Simulation summary

DFT-LDA predicts that PbSiP2 in #160 (external pressure of 3 GPa) has a volume per atom of 23 Å³/atom. BLYP predicts that Ru2FeBi in Fm-3m (on the lattice of Ru2FeSn) has a net spin moment of 1.1 μ_B/atom. PET-MAD-S 1.6 (machine-learned potential) gives Al2Sc3N5 in #12 (under biaxial strain of -3% in the (100) plane) a ΔE vs. the undeformed cell of 30.30 meV atom⁻¹ and an average in-plane normal stress (+ tensile, − compressive) of -16.85 GPa. DFT (PBE) gives GaAlSb2 in R3m (-3% uniaxial strain along [11-20]) an effective mass of electrons of 0.05 m_e. DFT-LDA gives Ga5InN6 in #156 a calculated direct band gap of 0.853 eV. BLYP gives In3GaBN5 in R3m (remark: doubtful: it includes the strain energy of another functional's geometry) a formation energy from the elements of 0.0 eV atom⁻¹. DFT (PBE) predicts that Sn4Cu3Pt in #10 (under biaxial strain of -2% in the (010) plane) has a unit-cell edge length a of 5.115 Å, a unit cell dimension b of 4.316 Å, a lattice constant c of 7.047 Å, a ρ of 9.184 g/cm^3, an average nearest-neighbor distance of 2.633 Å and a minimum first-shell distance around Sn of 2.699 Å. DFT-LDA gives NiAs-type nickel(II) telluride a formation energy from the elements of -0.1 eV atom⁻¹. As measured, NiTe (P63/mmc) has a formation enthalpy of -38 kJ/mol (298 K). HSE06 hybrid DFT gives a sheet of zirconium nitride bromide (+1% in-plane biaxial strain) an ionisation energy of 7.0 eV. DFT (PBEsol) predicts that InSc4YN6 in #12 (+2.4% equibiaxial strain in (001), other strain components zero) has a hole eff. mass (directional harmonic avg.) of 0.466 m_e, a ΔE vs. the undeformed cell of 19.43 meV atom⁻¹ and an average in-plane normal stress (+ tensile, − compressive) of 10.55 GPa. DFT (PBE) gives ScBiAl2O6 in R3 a calculated direct band gap of 3.073 eV. HSE06 hybrid DFT gives a sheet of Sc3In2GaSe6Te3 (remark: doubtful: the step to a band edge, which was taken from another method's bands, may not hold here) a calculated electronic band gap of 0.5 eV. DFT (PBE) predicts that high quartz (silicon dioxide) (uniaxial strain ∥ [1-100]: +1%) has an effective mass of electrons of 0.52 m_e. Experiment gives SiO2 (amorphous) an electron mass of 0.5 m_e (film, tunnelling effective mass, thermally grown thin oxide, Fowler-Nordheim tunnelling). rev-vdW-DF2 predicts that W3MoSe2Te6 in Pm (-4.5% biaxial strain in the (001) plane) has a calculated electronic band gap of 0.0 eV. MS2 predicts that GaIn6P7 in #160 has a calculated direct band gap of 0.919 eV. DFT-LDA predicts that Bi2Sb2SeTe5 in #160 (remark: doubtful: it includes the strain energy of another functional's geometry) has a formation energy from the elements of -0.2 eV atom⁻¹.